DFT results

compound  space group  system  functional  remark  result
the reaction Sc(cyclo[C(CH2)CHCHCHCH])* → Sc* + cyclo[C(CH2)CHCHCHCH]* on Al/Sc-terminated Al3Sc(111) precovered with 12.1 N per nm²  -  1.16 nm² cell  RPBE//rev-vdW-DF2  the surface itself rearranges; the layer rearranges into a lower form than its reference; the layer has a lower arrangement that the search missed; counts from the reactant's rearranged layer; the top may be too high, as its layer is in a higher form than the reactant's; may include a further rebuilding of the surface  forward activation barrier from the adsorbed reactant 2.91 eV
the aqueous cleavage of the Si-H bond of Si(GeH3)3-H (a cluster model of SiGe) by HF2⁻  -  3 further explicit waters, etchant at 1 mol/L, associative path  PBE0-D3(BJ)/SMD//B3LYP-D4  this method missed its lab check  G(reactant complex) − G(separated reactants) at 25 °C 28.6 kJ mol⁻¹; first transition-state Gibbs energy referenced to infinitely separated reactants (silicon–fluorine bond formation and 2 hydrogen transfers, 25 °C) 73.9 kJ mol⁻¹; relative Gibbs energy of the intermediate adduct (25 °C, separated reactants taken as zero) 65.2 kJ mol⁻¹; ΔG‡ of TS2 (Si–H scission with H transfer, 25 °C) measured from the separated reactants 93.7 kJ mol⁻¹; relative free energy of the product complex (PC) at 25 °C, with the sum of the isolated reactants set to zero -11.0 kJ mol⁻¹
amorphous InGaZnO4  -  reaction Ga-O + H2 → Ga-H + H-O of one molecule with one Ga-O bond, at one 1.86 Å bond picked as typical, with the attacked Ga bonded to 4 O, and the leaving O to 2 Ga, 1 Zn and 1 In at angles of 83°, 98° and 116° to the bond  transition-state theory on r2SCAN+rVV10  not checked against measurements; a learned potential made the glass; other bonds change too; may be several orders of magnitude too high; the search is unsure in glasses with a metal; reducing the cations instead may be far more favourable; the attacked bond doesn't fully break; no tunnelling or back reaction  lg k at 25 °C (rate constant k in s⁻¹, reactant molecule already beside the bond) -5.7; log10 of the reaction rate per bond in s⁻¹ at 25 °C, in equilibrium with the gas at 1 bar -29.8
Co  #225  unsupported nanowire of diameter 0.59 nm with its axis along [100], made, 9 atoms/cell  DFT-PBEsol  a lower magnetic state may have been missed  g(EF), electronic density of states per atom at the Fermi level 1.34 states/(eV atom)
amorphous indium gallium zinc oxide (In:Ga:Zn = 10:1:1 in atomic ratio) with interstitial oxygen  -  site relaxing to a peroxide at q = 0, d(O–In) = 2.13, 2.20 Å on the first O and 2.14, 2.29, 2.47 Å on the second  HISS  a learned potential made the glass; not checked against measurements, and a related check on crystals missed; one site in one model  Ec − ε(0/2-) 1.15 eV; ε(0/2-) − Ev 1.84 eV
aqueous reaction with reactants H3PO4 and SiH3(OH) and products H2O and P(O)(OH)2(OSiH3)  -  1 mol dm⁻³ in pure water, undissociated forms, no explicit solvent  ωB97M-V/C-PCM//B3LYP-D4  checked against only a few measurements  change in Gibbs energy on reaction at 25 °C 3.6 kJ mol⁻¹
HBr-covered MgO(100) (11.4 HBr/nm², initially bare)  -  lateral cell area of 1.41 nm²  r2SCAN+rVV10  a rebuilt layer, which a real surface needn't reach; from a provisional projection  ICOHP(Br-Mg), mean for added Br bonded to 2 Mg -1.31 eV; average Br–Mg ICOBI of added Br atoms coordinated to 2 Mg 0.19
O_i in a supercell of amorphous HfO2 between TiN(001) electrode slabs  -  3.2 Å into the electrode, measured from interface 1, 8.6×10¹³/cm²  DFT-PBEsol  one site in one model; only its sign was checked against measurements  shift of the metal/oxide barrier for electrons (positive toward higher effective work function) -0.01 eV
0.5 ML O(3-fold hollow)/Mo(110)-(2×1)  -  O atom (in C5O5W; bonded to C; O-C 1.15 Å; one of 3 alike) of reacted W(CO)6 (split into C5O5W (on Mo and O) and CO (on Mo)), adsorbed at a surface density of 0.89 × 10¹⁴ per cm²  PBEsol ΔSCF on r2SCAN+rVV10 geometries  its lab check passed, but had no case like this; other products may be lower  binding energy of the O 1s photoemission line (zero at the Fermi level, calibrated using one measured line) 532.51 eV
amorphous SiO2 with 4.1 OH per nm²  -  reaction [C5H7O2]* + MoF6 → F* + [C5H7O2]MoF5* at a full inhibitor layer of acetylacetone (enol) (bound by Hacac → C5H7O2* + H*; 0.7 per nm²), 1.45 nm² cell, gas at 10 Pa  transition-state theory on r2SCAN+rVV10  not checked against measurements; a product has no bond to the surface, and might desorb; an unconfirmed saddle; one patch of a glass that a learned potential made; other bonds change too; the product can fall back, so it assumes a further step that takes 1 s; the slab has a lower form; with estimated vibrations  log10(net TOF / s⁻¹) at 250 °C, without competing reactions -4.7; log10(net TOF / s⁻¹) at 400 °C, without competing reactions -6.4; log10(net TOF / s⁻¹) at 550 °C, without competing reactions -7.5
reaction Ti(N(CH3)2)4* → Ti(N(CH3)2)3* + N(CH3)2* on Si-terminated C54-TiSi2(111)  -  -  harmonic transition-state theory on rev-vdW-DF2  this method missed its lab check on barriers  log10 kf(200 °C) in s⁻¹ 9.8; log10 kf(300 °C) in s⁻¹ 10.4; log10 kf(400 °C) in s⁻¹ 10.8; log10 of the reverse rate constant in s⁻¹ at 300 °C, per site at unit coverages 6.8; log10 of the reaction probability per incident gas molecule at 300 °C 0.0
W(110) (clean surface)  -  surface W atom (bonded to H and 10 W, and to Si of the adsorbate; 0.1 Å above the adsorbate-free surface's top heavy atom; one of 4 alike) beside reacted Si2H6 (split into 2 × SiH3 (on W)), adsorbed at a surface density of 0.88 × 10¹⁴ per cm²  PBEsol ΔSCF on r2SCAN+rVV10 geometries  its lab check passed, but had no case like this; other products may be lower  binding energy of the W 4f7/2 photoemission line (zero at the Fermi level, calibrated using one measured line) 31.09 eV; W 4f7/2 binding energy shift relative to the substrate peak -0.30 eV
a-In–Ga–Zn–O with cation ratio In:Ga:Zn = 5:1:6  -  In atom (neighbours O at 2.08, 2.11, 2.12, 2.23 and 2.23 Å; nearest metal Zn at 2.92 Å; 4.81 Å from the defect) at an O vacancy (charge +1; the missing O was bonded to 2 In, 1 Ga and 1 Zn; nearest metals Ga at 1.8 Å, In at 2.0 Å, Zn at 2.4 Å, In at 2.7 Å and In at 3.6 Å)  DFT (r2SCAN)  not checked against measurements; a learned potential made the glass; this method's Ga and In couplings were 30 to 70% too small in two measured radicals; the isotropic part lacks core polarization; this form is never the stable one in HSE06  A_iso(¹¹⁵In) 69.6 MHz; ¹¹⁵In HFCC (smallest-magnitude principal component) 66.3 MHz; ¹¹⁵In HFCC (intermediate-magnitude principal component) 66.6 MHz; A_max(¹¹⁵In) (hyperfine principal value of largest magnitude) 76.0 MHz
amorphous WO3 surface bearing 4.1 OH groups per square nanometer, a model of the native oxide on W metal  -  reaction O-H* + RuCpEt(CO)2 → O-Ru(C5H5)(CO)2* + C2H6 (RuCpEt(CO)2 = dicarbonyl(cyclopentadienyl)(ethyl)ruthenium), surface cell area 1.46 nm², p = 10 Pa  transition-state theory on rev-vdW-DF2//r2SCAN+rVV10  this method missed its lab check on sticking probabilities; a lower path may exist; one patch of a glass that a learned potential made  Arrhenius activation energy at 250 °C, relative to the adsorbed state 0.58 eV; log10 of the first-order rate constant for reaction of the adsorbed species, in s⁻¹, at 250 °C 7.6; log10(k_rev/s⁻¹) at 250 °C -3.9; base-10 logarithm of the reactive sticking coefficient, 250 °C -5.3
non-crystalline Si3N4 with 4.3 surface NH2 and 4.3 surface NH per square nanometer  -  reaction [C5H7O2]* + MoO2Cl2 → Cl* + [C5H7O2]MoO2Cl at a full inhibitor layer of acetylacetone (enol) (bound by Hacac + NH2* → C5H7O2* + NH3; 3.4 per nm²), less one molecule per cell,, lateral cell area: 1.16 nm²  optB88-vdW//r2SCAN+rVV10  not checked against measurements; its edge-sharing tetrahedra may be unusually reactive; one patch of a glass that a learned potential made; the slab has a lower form  ΔETS (vs. separated reactants) 1.52 eV; activation energy Ea referenced to the adsorbed state 2.58 eV; final-state energy with products adsorbed, relative to reactants at infinite separation -0.17 eV; overall reaction energy, separated reactants to separated products 0.18 eV
Si substituting for Ni at the coincidence interface of Si-terminated NiSi2(111) with Ti-terminated TiN(111)  -  single antisite per 0.88 nm², domain-matched 7:12 in surface cells, rotated 10.9°, residual strain of -2.8% and -2.8% in the TiN  DFT (r2SCAN)  not checked against measurements; an idealized interface, with no sites tried inside the TiN; the conductor would break within itself first  free-surface segregation energy from a substitutional site in bulk NiSi2 (negative if bound) (antisite atom on the TiN fracture surface) -1.01 eV
beta-LiPb  Pm-3m  -  PBEsol + Boltzmann transport  the same calculation in r2SCAN missed its lab check; the phonons aren't converged; the lattice has imaginary phonons at 295 K in one or more functionals  electron mean free path at 295 K, ρλ/ρph 6.55 nm; electronic mean free path at 295 K, weighted by contribution to the current 6.85 nm
dissociative electron attachment to gas-phase HCOOH forming OH⁻ and HCO  -  parent molecule: formic acid  r2SCAN-D4//ωB97X-D3(BJ)  not checked against measurements  minimum energy thermochemically required for the reaction at 0 K 2.93 eV
the gas-phase dissociative electron attachment e⁻ + Ru(NH2) → Ru + NH2⁻  -  -  PBE0-D3(BJ)//ωB97X-D3(BJ)  not checked against measurements; an atom's spin-orbit lowering may be too small  minimum energy thermochemically required for the reaction at 0 K 2.08 eV
GeH4 adsorbed on chlorinated monoclinic HfO2(-111), with 2.3 terminal Cl and 6.9 bridging Cl per nm²  -  coverage 0.76 per nm², intact  HSE06-D3//r2SCAN+rVV10  not checked against measurements  adsorption energy, negative when adsorption is favourable -0.29 eV
clean (110)-oriented GaAs surface  -  surface As atom (bonded to 3 Ga, and to Hf of the adsorbate; 0.3 Å below the adsorbate-free surface's top heavy atom; one of 2 alike) beside the adsorbed product of the step Hf(NMe2)4 → Hf(NMe2)3* + NMe2*, adsorbed at a surface density of 0.74 × 10¹⁴ per cm²  HSE06 ΔSCF on r2SCAN+rVV10 geometries  its lab check passed, but had no case like this; its calibration, in a metal, may not carry over; the product may have lower forms  BE(As 3d5/2) relative to E_vac of the surface prior to adsorption (single-line experimental calibration) 45.73 eV
SiH2OC(CH3)(CHC(CH3)(O))* → SiHOC(CH3)(CHC(CH3)(O))* + H* on Ir(211)  -  -  optB88-vdW//rev-vdW-DF2  not checked against measurements; a pose with a barely broken bond is lower  ΔE_rxn (species adsorbed separately) -1.16 eV
CoCl2(10-14) slab  -  top Co atom (originally bonded to 5 Cl) carrying 2 H (the surface has 2 Cl fewer), lateral cell area of 1.49 nm²  r2SCAN+rVV10  a state may be metastable; includes a rearrangement of the surface  Bader atomic charge of Co 0.71 e; Σq_Bader over the ligands -0.43 e; outward displacement of the Co atom -1.04 angstrom; shortest cobalt–surface bond length 2.33 angstrom; number of remaining Co–surface bonds 3
Si3Ge (P-4m2) with P on 1.56% of the Ge sites (1.9×10²⁰ cm⁻³)  -  ordered alloy, periodic array of neutral dopants, at the undoped r2SCAN lattice, no spin-orbit coupling  LAK on r2SCAN geometries  not checked against measurements; the sampled k-points may miss some valleys  penetration of the Fermi level into the conduction band of the impurity-free host with as many electrons in a uniform positive background 0.200 eV
HfO4Zr  #4  germanium dopant on a hafnium site, chemically ordered alloy  G0W0@r2SCAN + r2SCAN relaxation energies  the host's gap may be too narrow; the carriers probably lie mostly on the host's atoms; not converged with the cell's size; not checked against measurements  ε(0/2-) − Ev 4.01 eV
B20 AlPd  -  -  RPBE  not checked against measurements  SF, summed over both spins 17.2 Å⁻²; average Fermi velocity 6.42 ×10⁵ m/s; g(EF), electronic density of states per atom at the Fermi level 0.276 states/(eV atom)
the gas-phase dissociative electron attachment e⁻ + TaCl3Br2 → TaCl2Br2⁻ + Cl  -  -  B2GP-PLYP-D3(BJ)//ωB97X-D3(BJ)  not checked against measurements  minimum energy thermochemically required for the reaction at 0 K 1.84 eV
second transition state in the aqueous cleavage of the Si-Si bond of Si(GeH3)(SiH3)(OH)-SiH3 (a cluster model of SiGe) by F⁻  -  3 further explicit waters, etchant at 1 mol/L, associative path; at this point: Si-Si breaks  ωB97M-V/SMD//B3LYP-D4  -  WBI of the Si–Si bond to the leaving group 0.12; q_IAO(central Si) 1.10 e; IAO-derived partial atomic charge on the Si being displaced -0.28 e
Ag  Fm-3m  Au migration by the vacancy mechanism, path: the lowest for long-range travel, on Ag's site, paired with a vacancy of Ag  DFT-PBEsol  a rival form or path lies close; this method missed its lab check  lowest principal value of the elastic dipole difference, saddle point minus orientation-averaged ground state (positive = expansive) 0.1 eV; middle eigenvalue of ΔP = P_saddle − ⟨P_ground state⟩, with ⟨ ⟩ the average over orientations (positive for lattice expansion) 0.3 eV; largest eigenvalue of ΔPij = Pij(saddle) − ⟨Pij(ground state)⟩ averaged over orientations (positive for lattice expansion) 6.1 eV
cristobalite-like GeSe2  #122  titanium dopant on a germanium site  hybrid DFT (HSE06)  -  shortest Ti–Se separation, defect charge 0 2.38 angstrom; displacement of Ti from the lattice site in charge state 0 0.02 angstrom; shortest Ti–Se separation, defect charge -1 2.44 angstrom; displacement of Ti from the lattice site in charge state -1 0.01 angstrom; shortest Ti–Se separation, defect charge -2 2.43 angstrom; displacement of Ti from the lattice site in charge state -2 0.39 angstrom
P21/c ZrO2 with 6.25% of the cations replaced by Ba, charge-balanced by O vacancies at 3.12% site concentration  -  fully relaxed Zr30Ba2O62 supercell, one special quasi-random structure  r2SCAN+rVV10  not checked against measurements  Hill average of the bulk modulus, KH 149 GPa; modulus of rigidity (Hill average) 86 GPa
the gas-phase reaction RuCpEt(CO)2 + H2O → RuCp(OH)(CO)2 + C2H6  -  -  PBE0-D3(BJ)  not checked against measurements  molar enthalpy of reaction, Δ_rH_m, at 298 K 27.3 kJ mol⁻¹; ΔS_rxn at 298 K and 1 bar 10 J/(mol K)